C16H12N4O2S (P-1, no. 2) by r2SCAN+rVV10 -> energy above the ground-state hull 375 meV/atom, energy of cohesion 5.07 eV atom⁻¹, D_calc 1.54 g/cm3